Relaxed structures from a DFT study of these cases:
- HfCl4 adsorbed on a full inhibitor layer of (dimethylamino)dimethyl(3,3,3-trifluoropropyl)silane (bound by SiMe2(C2H4CF3)(NMe2) + H* → SiC5H10F3* + C2H7N; 2.1 per nm²) on amorphous SiO2 with 4.1 OH per nm²
- the reaction O-H* + HfCl4 → O-HfCl3* + HCl at a full inhibitor layer of (dimethylamino)dimethyl(3,3,3-trifluoropropyl)silane (bound by SiMe2(C2H4CF3)(NMe2) + H* → SiC5H10F3* + C2H7N; 2.1 per nm²) on amorphous SiO2 with 4.1 OH per nm²
- the reaction O-[C5H10F3Si]* + HfCl4 → O-HfCl3* + [C5H10F3Si]Cl at a full inhibitor layer of (dimethylamino)dimethyl(3,3,3-trifluoropropyl)silane (bound by SiMe2(C2H4CF3)(NMe2) + H* → SiC5H10F3* + C2H7N; 2.1 per nm²) on amorphous SiO2 with 4.1 OH per nm²
- HfCl4 adsorbed on a full inhibitor layer of (dimethylamino)dimethyl(3,3,3-trifluoropropyl)silane (bound by SiMe2(C2H4CF3)(NMe2) + H* → SiC5H10F3* + C2H7N; 2.1 per nm²), less one molecule per cell, on amorphous SiO2 with 4.1 OH per nm²
- the reaction O-H* + HfCl4 → O-HfCl3* + HCl at a full inhibitor layer of (dimethylamino)dimethyl(3,3,3-trifluoropropyl)silane (bound by SiMe2(C2H4CF3)(NMe2) + H* → SiC5H10F3* + C2H7N; 2.1 per nm²), less one molecule per cell, on amorphous SiO2 with 4.1 OH per nm²
- the reaction O-[C5H10F3Si]* + HfCl4 → O-HfCl3* + [C5H10F3Si]Cl at a full inhibitor layer of (dimethylamino)dimethyl(3,3,3-trifluoropropyl)silane (bound by SiMe2(C2H4CF3)(NMe2) + H* → SiC5H10F3* + C2H7N; 2.1 per nm²), less one molecule per cell, on amorphous SiO2 with 4.1 OH per nm²

They can include metastable forms and reference structures, such as a clean host or a free molecule. Learned potentials proposed many of the starting structures, and made any amorphous part.

A slab (C15F9H39O60Si32), relaxed in r2SCAN+rVV10 with the first 34 atoms held:
155
Lattice="12.0481 0 0 -0.1842 12.0409 0 0 0 27.5" pbc="T T F"
H 6.495 8.504 6
H 1.397 2.37 6.221
H 5.891 4.253 6.189
H 11.44 11.547 6.235
O 0.269 11.591 6.618
O 0.771 2.226 6.933
O 8.161 3.645 7.092
H 10.633 4.226 7.212
Si 6.606 3.958 7.436
Si 6.571 8.685 7.449
Si 0.771 0.764 7.654
O 7.192 10.182 7.743
H 2.94 4.14 7.884
Si 9.444 3.98 8.027
O 5.941 2.668 8.148
O 7.549 7.546 8.092
O 5.076 8.57 8.086
O 2.237 0.405 8.21
O 6.488 5.182 8.481
O 9.145 0.083 8.704
O 11.695 0.874 8.784
O 9.067 5.368 8.81
O 3.884 10.753 8.875
O 9.703 2.679 8.951
Si 7.654 6.183 8.968
Si 7.948 10.878 9
Si 3.326 0.06 9.347
Si 10.2 1.178 9.301
Si 4.285 9.267 9.312
O 8.806 9.659 9.647
O 2.968 8.441 9.835
O 6.863 11.426 10.101
O 5.329 9.28 10.562
O 2.308 11.819 10.685
Si 3.026 4.3 9.333
O 3.041 5.896 9.463
O 4.477 1.16 9.661
Si 5.372 2.509 9.669
O 4.39 3.739 9.994
O 1.808 3.623 10.163
O 7.32 6.456 10.525
Si 2.858 7.022 10.576
O 6.56 2.618 10.789
O 10.339 1.076 10.902
Si 9.189 9.475 11.215
O 1.412 6.786 11.272
O 11.737 3.246 11.549
O 10.666 10.032 11.46
O 4.134 7.036 11.591
Si 1.306 3.319 11.676
O 9.013 7.965 11.744
Si 7.09 11.484 11.708
Si 10.491 2.306 11.942
O 9.069 3.145 11.872
Si 4.966 8.407 11.919
O 7.976 0.844 12.034
Si 7.6 2.406 12.017
Si 7.661 7.09 11.967
Si 2.01 0.302 12.134
O 8.147 10.337 12.109
O 1.985 1.936 12.209
O 0.311 11.852 12.327
O 6.411 7.987 12.509
O 1.662 4.584 12.661
Si 1.14 6.133 12.737
O 5.848 11.353 12.731
Si 11.426 10.621 12.757
O 3.983 9.269 12.859
O 7.934 5.973 13.082
O 0.289 9.38 13.247
O 11.662 6.191 13.297
O 2.738 11.614 13.255
O 10.788 1.786 13.43
O 7.068 2.747 13.504
H 9.308 3.884 13.601
O 1.91 7.175 13.735
O 10.356 11.218 13.837
Si 3.366 10.291 13.957
H 7.869 10.188 14.223
Si 1.132 8.501 14.315
Si 5.946 11.304 14.392
Si 10.302 0.672 14.501
O 9.304 4.249 14.497
Si 8.556 5.684 14.551
O 8.756 1.013 14.802
H 5.368 7.844 14.829
O 7.143 10.314 14.845
Si 7.375 1.885 14.885
H 4.54 6.281 14.944
Si 11.271 6.543 14.865
O 9.674 6.813 14.931
O 2.267 9.502 14.863
O 4.55 10.722 14.945
O 6.235 0.747 14.987
F 4.29 3.114 15.111
F 2.684 1.662 15.3
H 2.008 4.196 15.279
O 0.017 7.909 15.335
C 4.98 7.097 15.524
O 7.43 5.621 15.697
O 11.18 0.751 15.841
O 11.76 5.346 15.793
C 3.299 2.688 15.93
H 7.393 3.762 16.085
H 4.187 7.582 16.1
O 7.297 2.805 16.192
C 2.348 3.811 16.243
H 10.416 9.66 16.276
H 1.293 11.091 16.452
H 0.627 2.571 16.621
Si 6.356 6.513 16.62
H 7.788 8.515 16.624
H 2.941 4.596 16.721
H 9.028 10.641 16.759
F 3.882 2.177 17.027
C 10.047 10.355 17.034
C 1.164 3.388 17.113
Si 11.125 11.861 17.218
Si -0.033 4.809 17.337
H 9.896 3.542 17.411
C 7.269 7.932 17.387
C 0.88 11.386 17.42
H 5.256 4.473 17.466
F 3.149 9.457 17.609
H 1.633 0.224 17.74
H 1.567 6.651 17.775
C 5.734 5.339 17.936
H 6.578 8.615 17.89
C 10.361 4.318 18.023
H 9.698 5.19 18.014
H 9.98 9.811 17.98
H 1.517 3.021 18.081
H 8.005 7.592 18.12
H 0.588 9.327 18.067
C 0.727 6.202 18.313
H 3.905 6.463 18.371
C 1.06 10.246 18.425
H 9.719 1.178 18.533
H 6.588 4.943 18.496
H -0.007 6.994 18.483
C 10.745 0.829 18.671
C 2.498 9.9 18.707
H 11.381 1.701 18.827
C 4.763 6.031 18.894
H 10.414 3.958 19.052
F 3.196 10.948 19.18
H 1.091 5.872 19.288
F 3.486 4.095 19.376
H 5.245 6.849 19.436
H 0.614 10.484 19.395
H 10.769 0.232 19.586
F 2.593 8.914 19.63
C 4.2 5.101 19.933
F 5.159 4.53 20.685
F 3.367 5.745 20.777

A slab (C15Cl4F9H39HfO60Si32), relaxed in r2SCAN+rVV10 with the first 34 atoms held:
160
Lattice="12.0481 0 0 -0.1842 12.0409 0 0 0 30" pbc="T T F"
H 6.495 8.504 6
H 1.397 2.37 6.221
H 5.891 4.253 6.189
H 11.44 11.547 6.235
O 0.269 11.591 6.618
O 0.771 2.226 6.933
O 8.161 3.645 7.092
H 10.633 4.226 7.212
Si 6.606 3.958 7.436
Si 6.571 8.685 7.449
Si 0.771 0.764 7.654
O 7.192 10.182 7.744
H 2.94 4.14 7.884
Si 9.444 3.98 8.027
O 5.941 2.668 8.148
O 7.549 7.546 8.092
O 5.076 8.57 8.086
O 2.237 0.405 8.21
O 6.488 5.182 8.481
O 9.145 0.083 8.704
O 11.695 0.874 8.784
O 9.067 5.368 8.81
O 3.884 10.753 8.875
O 9.703 2.679 8.951
Si 7.654 6.183 8.968
Si 7.948 10.878 9.001
Si 3.326 0.06 9.346
Si 10.2 1.178 9.301
Si 4.285 9.267 9.312
O 8.806 9.659 9.647
O 2.968 8.441 9.835
O 6.863 11.426 10.101
O 5.329 9.28 10.562
O 2.308 11.819 10.685
Si 3.012 4.311 9.327
O 3.027 5.905 9.462
O 4.479 1.159 9.659
Si 5.362 2.515 9.666
O 4.37 3.738 9.992
O 1.772 3.65 10.134
O 7.338 6.45 10.53
Si 2.848 7.025 10.582
O 6.55 2.636 10.787
O 10.323 1.091 10.908
Si 9.196 9.494 11.218
O 1.401 6.788 11.288
O 10.66 10.075 11.484
O 11.727 3.263 11.556
O 4.132 7.03 11.587
Si 1.299 3.331 11.651
O 9.022 7.983 11.744
Si 7.082 11.488 11.703
Si 10.478 2.326 11.949
O 9.054 3.16 11.887
Si 4.967 8.4 11.916
Si 7.58 2.432 12.023
Si 7.68 7.092 11.968
Si 2.012 0.312 12.13
O 7.925 0.861 12.073
O 1.986 1.943 12.134
O 8.157 10.36 12.107
O 0.309 11.883 12.358
O 6.415 7.971 12.504
O 1.689 4.584 12.643
O 5.825 11.293 12.688
Si 1.155 6.128 12.759
O 3.968 9.255 12.846
Si 11.408 10.666 12.792
O 7.999 5.981 13.084
O 2.754 11.624 13.241
O 0.261 9.413 13.275
O 11.71 6.111 13.407
O 10.76 1.833 13.451
O 7.055 2.818 13.505
O 1.915 7.208 13.726
H 9.269 3.814 13.782
Si 3.371 10.293 13.941
O 10.337 11.279 13.873
H 7.919 10.257 14.213
F 3.796 2.454 14.263
Si 1.132 8.531 14.317
Si 5.945 11.287 14.344
Si 10.283 0.732 14.549
O 9.235 4.279 14.631
Si 8.532 5.77 14.598
O 7.181 10.363 14.824
O 6.191 0.754 14.855
O 8.742 1.139 14.851
F 1.847 1.695 14.884
Si 7.298 1.914 14.866
H 5.615 8.219 14.877
O 2.27 9.527 14.861
O 4.566 10.703 14.922
Si 11.324 6.54 14.962
O 9.73 6.807 14.963
H 2.294 4.262 15.083
H 4.641 6.764 15.133
C 2.971 2.319 15.324
O 0.038 7.939 15.351
C 5.179 7.572 15.637
O 7.395 5.847 15.702
O 11.158 0.835 15.885
C 2.639 3.655 15.924
H 9.487 3.711 16.042
O 11.79 5.432 16.019
F 3.566 1.472 16.175
O 7.074 2.788 16.186
H 2.571 6.639 16.208
H 4.467 8.167 16.209
H 3.578 4.09 16.277
H 1.505 11.311 16.336
H 10.744 9.729 16.432
H 8.269 8.653 16.457
Si 6.554 6.904 16.677
H 0.797 2.894 16.764
H 9.312 10.634 16.933
C 1.596 3.591 17.041
C 2.115 6.58 17.197
C 10.354 10.422 17.181
Si 0.805 5.266 17.307
C 7.714 8.213 17.284
C 1.124 11.628 17.309
Si 11.337 11.996 17.258
Cl 9.617 3.5 17.376
H 1.729 7.568 17.45
H 1.84 0.506 17.568
F 3.578 9.973 17.552
H 5.138 5.233 17.819
H 7.176 9.027 17.777
H 2.902 6.341 17.914
H 2.05 3.22 17.965
H 8.436 7.801 17.995
Hf 7.173 2.446 18.12
C 5.912 5.935 18.14
H 1.03 9.582 18.05
H 10.352 9.904 18.143
Cl 7.552 0.165 18.168
C 1.419 10.555 18.358
H 6.731 5.344 18.573
C 2.886 10.371 18.641
Cl 4.935 2.578 18.714
C 11.164 0.925 18.803
H 11.676 1.889 18.798
H 4.615 7.559 18.826
C -0.074 5.421 18.934
H 11.257 6.246 18.914
H 10.105 1.098 18.986
F 3.467 11.498 19.083
H 11.437 4.524 19.238
C 5.36 6.864 19.224
H 0.963 10.791 19.323
F 3.084 9.423 19.588
H 11.545 0.363 19.66
H 0.666 5.647 19.707
H 6.154 7.47 19.667
F 3.633 5.401 19.947
Cl 8.096 3.302 20.127
C 4.698 6.133 20.363
F 5.535 5.283 20.978
F 4.237 6.989 21.292

A slab (C15Cl3F9H38HfO60Si32), relaxed in r2SCAN+rVV10 with the first 34 atoms held:
158
Lattice="12.0481 0 0 -0.1842 12.0409 0 0 0 30" pbc="T T F"
H 6.495 8.504 6
H 1.397 2.37 6.221
H 5.891 4.253 6.189
H 11.44 11.547 6.235
O 0.269 11.591 6.618
O 0.771 2.226 6.933
O 8.161 3.645 7.092
H 10.633 4.226 7.212
Si 6.606 3.958 7.436
Si 6.571 8.685 7.449
Si 0.771 0.764 7.654
O 7.192 10.182 7.744
H 2.94 4.14 7.884
Si 9.444 3.98 8.027
O 5.941 2.668 8.148
O 7.549 7.546 8.092
O 5.076 8.57 8.086
O 2.237 0.405 8.21
O 6.488 5.182 8.481
O 9.145 0.083 8.704
O 11.695 0.874 8.784
O 9.067 5.368 8.81
O 3.884 10.753 8.875
O 9.703 2.679 8.951
Si 7.654 6.183 8.968
Si 7.948 10.878 9.001
Si 3.326 0.06 9.346
Si 10.2 1.178 9.301
Si 4.285 9.267 9.312
O 8.806 9.659 9.647
O 2.968 8.441 9.835
O 6.863 11.426 10.101
O 5.329 9.28 10.562
O 2.308 11.819 10.685
Si 3.017 4.31 9.326
O 3.034 5.905 9.463
O 4.478 1.16 9.659
Si 5.363 2.514 9.669
O 4.374 3.739 9.992
O 1.779 3.646 10.131
O 7.334 6.448 10.53
Si 2.85 7.026 10.581
O 6.538 2.626 10.805
O 10.32 1.085 10.904
Si 9.182 9.481 11.22
O 1.4 6.795 11.278
O 11.716 3.268 11.525
O 10.649 10.058 11.479
Si 1.287 3.331 11.643
O 4.126 7.035 11.594
Si 7.081 11.493 11.705
O 9.012 7.973 11.753
Si 10.468 2.333 11.926
O 9.045 3.162 11.861
Si 4.969 8.401 11.918
Si 7.583 2.429 12.032
Si 7.675 7.072 11.979
Si 2 0.312 12.124
O 7.943 0.859 12.073
O 1.97 1.944 12.142
O 8.141 10.349 12.11
O 0.297 11.88 12.328
O 6.412 7.967 12.507
O 1.66 4.585 12.639
Si 1.13 6.131 12.741
O 5.822 11.334 12.699
Si 11.412 10.654 12.772
O 3.981 9.264 12.856
O 7.974 5.956 13.089
O 0.282 9.413 13.25
O 2.729 11.616 13.239
O 11.664 6.146 13.338
O 10.764 1.838 13.423
O 7.068 2.787 13.528
O 1.893 7.186 13.734
H 9.366 3.869 13.78
Si 3.357 10.294 13.944
O 10.356 11.269 13.861
H 7.857 10.19 14.178
F 3.849 2.488 14.271
Si 1.117 8.518 14.311
Si 5.936 11.302 14.355
Si 10.324 0.731 14.519
Si 8.504 5.692 14.61
O 9.171 4.211 14.659
H 5.547 8.218 14.832
O 7.15 10.342 14.817
O 6.239 0.753 14.919
O 8.784 1.092 14.869
F 1.937 1.65 14.901
Si 7.372 1.899 14.881
Si 11.278 6.534 14.904
O 2.264 9.508 14.862
O 4.54 10.745 14.927
H 2.254 4.253 15.043
O 9.685 6.772 14.956
H 4.563 6.772 15.103
C 3.02 2.344 15.325
O -0.009 7.935 15.319
C 5.121 7.572 15.598
O 7.339 5.815 15.693
O 11.24 0.845 15.825
C 2.615 3.673 15.897
O 11.804 5.395 15.895
F 3.653 1.548 16.21
H 4.426 8.173 16.187
O 7.162 2.721 16.264
H 3.523 4.16 16.262
H 8.241 8.617 16.422
H 1.473 11.225 16.418
H 10.694 9.764 16.454
H 2.516 6.682 16.567
Si 6.497 6.894 16.631
H 0.786 2.841 16.677
H 9.272 10.715 16.89
C 1.552 3.559 16.989
C 7.667 8.195 17.245
C 10.303 10.488 17.173
Si 11.326 12.038 17.23
Si 0.663 5.178 17.272
C 1.1 11.632 17.361
H 1.84 0.515 17.541
C 1.882 6.571 17.451
H 1.377 7.524 17.617
F 3.436 9.857 17.624
H 7.135 9.022 17.722
H 4.986 5.313 17.791
H 1.995 3.184 17.916
H 8.373 7.777 17.969
Hf 6.841 2.273 18.102
C 5.806 5.966 18.103
H 10.261 9.997 18.149
Cl 7.314 0.021 18.312
H 2.528 6.38 18.31
H 0.903 9.673 18.295
H 6.594 5.327 18.515
C 1.37 10.641 18.493
H 10.046 1.489 18.554
H 10.855 4.27 18.621
C 11.05 1.081 18.666
C 11.568 5.09 18.727
C 2.834 10.376 18.716
H 11.741 1.92 18.77
H 10.994 6.015 18.829
H 4.537 7.586 18.845
Cl 4.691 2.635 18.872
F 3.513 11.492 19.04
C 5.324 6.916 19.2
Cl 8.303 3.441 19.47
H 0.98 10.998 19.45
H 11.062 0.522 19.605
H 6.139 7.545 19.563
H 0.074 4.941 19.657
F 3.028 9.49 19.72
F 3.683 5.457 20.115
C 4.777 6.203 20.408
F 5.679 5.364 20.954
F 4.406 7.069 21.368

A slab (C15F9H39O60Si32), relaxed in r2SCAN+rVV10 with the first 34 atoms held:
155
Lattice="12.0481 0 0 -0.1842 12.0409 0 0 0 27.5" pbc="T T F"
H 6.495 8.504 6
H 1.397 2.37 6.221
H 5.891 4.253 6.189
H 11.44 11.547 6.235
O 0.269 11.591 6.618
O 0.771 2.226 6.933
O 8.161 3.645 7.092
H 10.633 4.226 7.212
Si 6.606 3.958 7.436
Si 6.571 8.685 7.449
Si 0.771 0.764 7.654
O 7.192 10.182 7.743
H 2.94 4.14 7.884
Si 9.444 3.98 8.027
O 5.941 2.668 8.148
O 7.549 7.546 8.092
O 5.076 8.57 8.086
O 2.237 0.405 8.21
O 6.488 5.182 8.481
O 9.145 0.083 8.704
O 11.695 0.874 8.784
O 9.067 5.368 8.81
O 3.884 10.753 8.875
O 9.703 2.679 8.951
Si 7.654 6.183 8.968
Si 7.948 10.878 9
Si 3.326 0.06 9.347
Si 10.2 1.178 9.301
Si 4.285 9.267 9.312
O 8.806 9.659 9.647
O 2.968 8.441 9.835
O 6.863 11.426 10.101
O 5.329 9.28 10.562
O 2.308 11.819 10.685
Si 3.013 4.294 9.332
O 3.028 5.891 9.456
O 4.474 1.161 9.659
Si 5.366 2.512 9.665
O 4.378 3.739 9.992
O 1.797 3.616 10.166
O 7.303 6.467 10.514
Si 2.867 7.019 10.567
O 6.544 2.627 10.783
O 10.354 1.089 10.905
Si 9.182 9.471 11.217
O 1.428 6.793 11.28
O 10.669 10.003 11.469
O 11.734 3.26 11.588
O 4.147 7.033 11.575
Si 1.301 3.311 11.682
O 9.003 7.961 11.749
Si 7.089 11.498 11.706
O 9.054 3.153 11.787
Si 4.981 8.4 11.92
O 7.958 0.862 12.036
Si 10.462 2.334 11.952
Si 7.607 2.436 11.996
Si 7.666 7.064 11.961
Si 2.006 0.289 12.135
O 8.147 10.347 12.106
O 1.975 1.924 12.217
O 0.312 11.828 12.336
O 6.413 7.952 12.526
O 1.687 4.577 12.663
Si 1.171 6.126 12.735
O 5.839 11.352 12.721
Si 11.422 10.604 12.763
O 4.003 9.237 12.891
O 7.954 5.893 13.018
O 2.741 11.586 13.241
O 11.689 6.182 13.284
O 0.277 9.365 13.285
O 10.768 1.78 13.438
O 7.061 2.788 13.479
H 5.015 5.806 13.652
O 1.924 7.169 13.749
O 10.341 11.2 13.833
Si 3.372 10.28 13.964
H 7.874 10.245 14.237
Si 1.14 8.49 14.335
Si 5.934 11.341 14.381
Si 10.256 0.652 14.481
H 4.888 4.244 14.459
O 9.311 4.184 14.515
Si 8.567 5.633 14.491
C 4.763 5.318 14.596
O 8.708 0.994 14.753
Si 7.36 1.904 14.839
H 3.706 5.52 14.783
Si 11.258 6.546 14.828
O 9.665 6.796 14.83
F 3.68 2.276 14.877
O 2.279 9.489 14.889
O 7.15 10.387 14.856
O 4.546 10.747 14.947
O 6.192 0.796 14.951
H 10.171 4.145 14.952
H 1.757 3.882 15.227
F 1.835 1.244 15.339
H 5.944 8.309 15.261
O 0.03 7.865 15.357
O 7.412 5.613 15.603
O 11.629 5.274 15.746
C 2.734 2.133 15.824
O 11.048 0.706 15.877
Si 5.823 5.967 15.972
H 7.555 3.728 16.098
O 7.285 2.803 16.168
C 2.083 3.445 16.174
C 5.601 7.792 16.159
H 9.999 9.799 16.245
H 4.545 8.042 16.294
H 2.868 4.085 16.583
H 0.252 2.499 16.761
H 1.033 10.755 16.79
F 3.322 1.552 16.888
H 6.158 8.21 16.998
C 0.916 3.279 17.146
H 8.757 10.698 17.099
C 9.8 10.367 17.159
Si 11.902 4.806 17.328
Si 10.919 11.872 17.29
H 5.226 4.042 17.399
F 8.824 7.625 17.439
H 9.749 3.597 17.539
C 5.523 5.076 17.599
H 1.487 6.652 17.633
C 0.618 11.34 17.614
H 1.461 0.156 17.763
H 9.597 5.299 18.002
H 3.558 5.971 17.962
H 1.277 2.942 18.122
C 10.243 4.42 18.064
H 6.477 5.015 18.133
C 0.684 6.206 18.223
H 10.961 8.939 18.312
H 9.472 1.293 18.436
H -0.039 6.996 18.436
C 10.003 9.46 18.375
C 4.494 5.769 18.49
C 8.945 8.406 18.534
H 0.67 10.729 18.519
C 10.468 0.907 18.667
F 7.727 8.934 18.772
H 11.127 1.756 18.85
H 4.865 6.73 18.854
H 10.314 4.141 19.118
H 1.102 5.876 19.177
F 3.506 3.797 19.348
H 10.002 10.02 19.315
H 10.398 0.348 19.604
F 9.22 7.578 19.568
C 4.122 4.952 19.696
F 5.188 4.618 20.443
F 3.265 5.615 20.505

A slab (C15Cl4F9H39HfO60Si32), relaxed in r2SCAN+rVV10 with the first 34 atoms held:
160
Lattice="12.0481 0 0 -0.1842 12.0409 0 0 0 30" pbc="T T F"
H 6.495 8.504 6
H 1.397 2.37 6.221
H 5.891 4.253 6.189
H 11.44 11.547 6.236
O 0.269 11.591 6.618
O 0.771 2.226 6.933
O 8.161 3.645 7.092
H 10.633 4.226 7.212
Si 6.606 3.958 7.436
Si 6.571 8.685 7.449
Si 0.771 0.764 7.654
O 7.192 10.182 7.744
H 2.94 4.14 7.884
Si 9.444 3.98 8.027
O 5.941 2.668 8.148
O 7.549 7.546 8.092
O 5.076 8.57 8.086
O 2.237 0.405 8.21
O 6.488 5.182 8.481
O 9.145 0.083 8.704
O 11.695 0.874 8.784
O 9.067 5.368 8.81
O 3.884 10.753 8.875
O 9.703 2.679 8.951
Si 7.654 6.183 8.968
Si 7.948 10.878 9.001
Si 3.326 0.06 9.346
Si 10.2 1.178 9.301
Si 4.285 9.267 9.312
O 8.806 9.659 9.647
O 2.968 8.441 9.835
O 6.863 11.426 10.101
O 5.329 9.28 10.562
O 2.308 11.819 10.685
Si 2.974 4.313 9.326
O 2.972 5.905 9.488
O 4.472 1.168 9.663
Si 5.338 2.536 9.657
O 4.337 3.75 9.977
O 1.749 3.624 10.134
O 7.347 6.447 10.532
Si 2.837 7.038 10.6
O 6.501 2.724 10.785
O 10.36 1.11 10.901
Si 9.187 9.499 11.226
O 1.401 6.835 11.335
O 10.664 10.052 11.493
O 11.722 3.295 11.605
O 4.124 7.046 11.601
O 9.047 3.193 11.744
Si 1.29 3.338 11.663
Si 7.094 11.516 11.705
O 9.014 7.989 11.763
O 7.932 0.915 11.901
Si 10.449 2.365 11.931
Si 7.601 2.479 11.94
Si 4.985 8.401 11.926
Si 7.695 7.065 11.98
Si 2.019 0.325 12.122
O 8.175 10.396 12.117
O 1.979 1.956 12.181
O 0.321 11.876 12.306
O 6.423 7.941 12.508
O 1.701 4.601 12.634
Si 11.506 10.606 12.75
Si 1.172 6.141 12.789
O 5.883 11.386 12.77
O 4.029 9.277 12.889
O 8.021 5.929 13.073
O 0.423 9.367 13.127
O 2.755 11.631 13.232
O 10.728 1.759 13.402
O 11.727 6.145 13.434
O 7.116 2.759 13.478
O 1.948 7.177 13.796
Si 3.371 10.315 13.952
O 10.562 11.17 13.968
F 3.832 2.602 14.289
O 9.589 4.199 14.321
Si 1.167 8.536 14.301
Si 10.246 0.615 14.425
O 8.623 0.651 14.425
Si 5.926 11.314 14.429
Si 8.702 5.556 14.492
H 7.922 10.332 14.562
Si 7.445 1.737 14.703
H 1.78 4.043 14.934
O 2.281 9.54 14.878
O 7.042 10.267 14.944
O 6.189 0.791 14.994
H 10.244 4.042 15.012
H 4.849 6.632 14.962
Si 11.318 6.616 14.97
O 9.704 6.751 14.978
O 4.518 10.77 14.97
H 6.066 7.918 15.061
F 2.191 1.538 15.243
O -0.02 8.052 15.29
C 3.106 2.517 15.426
O 7.573 5.26 15.613
C 5.477 7.21 15.648
H 3.247 4.582 15.738
C 2.457 3.827 15.762
O 10.65 1.023 15.937
H 7.85 3.525 16.033
O 7.929 2.542 16.052
O 11.832 5.558 16.066
H 2.653 6.891 16.238
H 4.823 7.799 16.296
F 3.946 2.095 16.389
Si 6.591 6.137 16.672
H 5.402 4.001 16.923
H 2.03 10.896 16.983
H 0.965 3.038 17.118
C 1.717 3.835 17.098
C 2.13 6.86 17.194
H 8.279 7.849 17.154
Si 0.88 5.489 17.346
H 1.66 7.831 17.37
Hf 9.613 1.594 17.479
H 3.233 0.162 17.59
C 5.591 4.844 17.597
H 1.472 0.294 17.699
H 4.614 5.298 17.791
C 7.686 7.161 17.761
C 2.129 11.643 17.772
H 2.408 3.635 17.922
Cl 9.676 3.919 17.915
Cl 7.872 0.142 18.024
H 2.877 6.721 17.981
H 8.374 6.546 18.345
H 7.096 7.76 18.456
H 3.694 9.089 18.614
H 7.08 3.759 18.769
C 6.164 4.332 18.917
F 4.93 2.303 18.964
C 0.088 5.679 19.013
H 11.316 6.401 18.988
Cl 11.114 1.041 19.169
H 11.758 4.748 19.43
Si 2.203 10.837 19.433
C 3.697 9.71 19.516
H 4.595 10.337 19.462
H 6.401 5.153 19.594
F 4.821 7.048 19.623
Cl 0.542 9.584 19.629
C 5.209 3.431 19.654
H 0.844 6.078 19.695
F 4.022 4.032 19.901
C 4.885 7.851 20.722
F 6.086 8.462 20.672
H 1.485 0.615 20.837
H 3.252 0.66 20.769
F 5.707 3.048 20.844
C 3.744 8.823 20.757
C 2.2 12.038 20.847
H 2.83 8.233 20.857
H 3.856 9.41 21.671
F 4.902 7.034 21.788
H 2.247 11.528 21.811

A slab (C10Cl3F6H29HfO60Si31), relaxed in r2SCAN+rVV10 with the first 34 atoms held:
140
Lattice="12.0481 0 0 -0.1842 12.0409 0 0 0 30" pbc="T T F"
H 6.495 8.504 6
H 1.397 2.37 6.221
H 5.891 4.253 6.189
H 11.44 11.547 6.235
O 0.269 11.591 6.618
O 0.771 2.226 6.933
O 8.161 3.645 7.092
H 10.633 4.226 7.212
Si 6.606 3.958 7.436
Si 6.571 8.685 7.449
Si 0.771 0.764 7.654
O 7.192 10.182 7.744
H 2.94 4.14 7.884
Si 9.444 3.98 8.027
O 5.941 2.668 8.148
O 7.549 7.546 8.092
O 5.076 8.57 8.086
O 2.237 0.405 8.21
O 6.488 5.182 8.481
O 9.145 0.083 8.704
O 11.695 0.874 8.784
O 9.067 5.368 8.81
O 3.884 10.753 8.875
O 9.703 2.679 8.951
Si 7.654 6.183 8.968
Si 7.948 10.878 9.001
Si 3.326 0.06 9.346
Si 10.2 1.178 9.301
Si 4.285 9.267 9.312
O 8.806 9.659 9.647
O 2.968 8.441 9.835
O 6.863 11.426 10.101
O 5.329 9.28 10.562
O 2.308 11.819 10.685
Si 2.979 4.311 9.327
O 2.978 5.904 9.482
O 4.471 1.169 9.664
Si 5.341 2.536 9.658
O 4.343 3.752 9.978
O 1.762 3.621 10.147
O 7.339 6.449 10.528
Si 2.84 7.035 10.597
O 6.504 2.724 10.785
O 10.36 1.11 10.901
Si 9.183 9.498 11.228
O 1.408 6.82 11.332
O 10.658 10.049 11.508
O 11.728 3.294 11.602
O 4.127 7.044 11.599
Si 1.296 3.332 11.674
Si 7.091 11.517 11.705
O 9.05 3.194 11.751
O 9.011 7.988 11.762
O 7.933 0.915 11.898
Si 10.453 2.366 11.93
Si 7.603 2.479 11.942
Si 4.983 8.402 11.926
Si 7.69 7.066 11.974
Si 2.015 0.315 12.125
O 8.168 10.394 12.119
O 1.978 1.948 12.2
O 0.317 11.866 12.302
O 6.422 7.945 12.506
O 1.704 4.59 12.654
Si 1.174 6.131 12.789
Si 11.501 10.604 12.765
O 5.877 11.392 12.766
O 4.026 9.273 12.892
O 8.01 5.92 13.057
O 0.405 9.359 13.156
O 2.74 11.614 13.237
O 10.738 1.766 13.401
O 11.72 6.143 13.414
O 7.113 2.757 13.479
O 1.946 7.167 13.796
Si 3.365 10.305 13.961
O 10.568 11.181 13.985
O 9.56 4.2 14.349
Si 1.167 8.522 14.314
Si 10.249 0.63 14.431
O 8.627 0.653 14.412
Si 5.921 11.312 14.427
Si 8.683 5.566 14.485
H 7.911 10.321 14.526
F 3.665 2.127 14.592
Si 7.448 1.732 14.702
H 4.812 6.61 14.85
Si 11.302 6.599 14.948
O 2.282 9.523 14.89
O 7.04 10.261 14.928
O 6.195 0.785 15
H 1.588 3.608 15.014
H 10.253 4.08 15.01
O 9.691 6.765 14.951
H 5.986 7.935 14.971
O 4.515 10.769 14.969
O -0.009 8.011 15.309
C 5.402 7.214 15.545
O 7.544 5.304 15.602
F 2.035 1.153 15.652
C 2.928 2.167 15.725
H 3.043 4.252 15.757
O 10.638 1.063 15.938
C 2.254 3.502 15.873
O 11.768 5.496 16.026
O 7.929 2.525 16.059
H 7.853 3.503 16.061
H 2.673 6.616 16.207
H 4.712 7.787 16.17
Si 6.527 6.192 16.606
F 3.757 1.889 16.745
H 5.657 3.931 17.098
H 8.101 8.018 17.081
C 1.504 3.675 17.19
C 2.133 6.663 17.153
H 0.711 2.925 17.274
Si 0.783 5.393 17.332
H 1.741 7.675 17.272
Hf 9.603 1.579 17.503
H 4.509 5.169 17.535
C 5.57 4.906 17.591
C 7.572 7.279 17.687
Cl 7.929 0.039 17.977
H 2.177 3.504 18.036
H 2.851 6.506 17.963
Cl 9.5 3.885 18.067
H 8.311 6.705 18.249
H 6.956 7.831 18.402
H 11.158 6.402 18.852
C -0.042 5.723 18.963
Cl 11.159 1.02 19.136
C 5.973 4.777 19.059
H 7.011 4.454 19.167
F 5.212 2.544 19.269
H 11.649 4.821 19.456
H 5.872 5.726 19.59
H 0.682 6.207 19.623
C 5.128 3.777 19.801
F 3.815 4.122 19.786
F 5.488 3.682 21.093
